First-principles data

[r2SCAN+rVV10] alpha-AgSbS2 (C2/c, #15), (31-2)-oriented surface: surface formation energy = 0.45 J m-2
[DFT-HSE06] YLa3N4 (I-43m, #217): calculated band gap = 0.86 eV